At the HSE12+SOC level, Al2SeSI2 (P-1) shows a computed E_g (direct) of 3.033 eV.